At the r2SCAN level, NiPtIn4 (P4/mmm, tetragonal) shows a Ni 3d partial density of states at the Fermi level per eV per Ni atom of 0.44, a Pt 5d partial density of states at the Fermi level per eV per Pt atom of 0.21, an In 5s partial density of states at the Fermi level per eV per In atom of 0.060 and an In 5p partial density of states at the Fermi level per eV per In atom of 0.33.
According to r2SCAN, BaLaPd2Ga2 (P-3m1, trigonal) has a Ba 5d partial density of states at the Fermi level per eV per Ba atom of 0.50, a La 5d partial density of states at the Fermi level per eV per La atom of 0.75, a La 4f partial density of states at the Fermi level per eV per La atom of 0.10, a Pd 4d partial density of states at the Fermi level per eV per Pd atom of 0.22, a Ga 4s partial density of states at the Fermi level per eV per Ga atom of 0.038 and a Ga 4p partial density of states at the Fermi level per eV per Ga atom of 0.85.
At the r2SCAN level, Sr6PdAu3 (P21/m, monoclinic) shows a Sr 4d partial density of states at the Fermi level per eV per Sr atom of 0.69, a Pd 4d partial density of states at the Fermi level per eV per Pd atom of 0.12 and an Au 5d partial density of states at the Fermi level per eV per Au atom of 0.042.
According to r2SCAN, G-phase Ta6Fe16Si7 has a Ta 5d partial density of states at the Fermi level per eV per Ta atom of 0.52, a Fe 3d partial density of states at the Fermi level per eV per Fe atom of 0.65 and a Si 3p partial density of states at the Fermi level per eV per Si atom of 0.13.
According to r2SCAN, CaCuAu4Zn2 (R-3m, rhombohedral) has a Ca 3d partial density of states at the Fermi level per eV per Ca atom of 0.40, a Cu 3d partial density of states at the Fermi level per eV per Cu atom of 0.098, an Au 5d partial density of states at the Fermi level per eV per Au atom of 0.062 and a Zn 3d partial density of states at the Fermi level per eV per Zn atom of 0.006.
At the r2SCAN level, Ni (P63/mmc) shows a Ni 3d partial density of states at the Fermi level per eV per Ni atom of 1.22.
According to r2SCAN, Ca2YSn9 (P4/mmm, tetragonal) has a Ca 3d partial density of states at the Fermi level per eV per Ca atom of 0.23, an Y 4d partial density of states at the Fermi level per eV per Y atom of 0.46, a Sn 5s partial density of states at the Fermi level per eV per Sn atom of 0.061 and a Sn 5p partial density of states at the Fermi level per eV per Sn atom of 0.32.
At the r2SCAN level, ZrNi4Ga3 (R-3m, rhombohedral) shows a Zr 4d partial density of states at the Fermi level per eV per Zr atom of 0.98, a Ni 3d partial density of states at the Fermi level per eV per Ni atom of 0.68, a Ga 4s partial density of states at the Fermi level per eV per Ga atom of 0.052 and a Ga 4p partial density of states at the Fermi level per eV per Ga atom of 0.28.
According to r2SCAN, RaTc2P2 (I4/mmm, tetragonal) has a Ra 6d partial density of states at the Fermi level per eV per Ra atom of 0.12, a Tc 4d partial density of states at the Fermi level per eV per Tc atom of 1.23 and a P 3p partial density of states at the Fermi level per eV per P atom of 0.16.
At the r2SCAN level, Ni2ZnGe (P4/mmm, tetragonal) shows a Ni 3d partial density of states at the Fermi level per eV per Ni atom of 0.51, a Zn 3d partial density of states at the Fermi level per eV per Zn atom of 0.010, a Ge 4s partial density of states at the Fermi level per eV per Ge atom of 0.060 and a Ge 4p partial density of states at the Fermi level per eV per Ge atom of 0.35.
According to r2SCAN, PtAu2Zn7 (P3m1, trigonal) has a Pt 5d partial density of states at the Fermi level per eV per Pt atom of 0.16, an Au 5d partial density of states at the Fermi level per eV per Au atom of 0.050 and a Zn 3d partial density of states at the Fermi level per eV per Zn atom of 0.006.
At the r2SCAN level, Ta2Nb3B6 (Cmmm, orthorhombic) shows a Ta 5d partial density of states at the Fermi level per eV per Ta atom of 0.38, a Nb 4d partial density of states at the Fermi level per eV per Nb atom of 0.53 and a B 2p partial density of states at the Fermi level per eV per B atom of 0.063.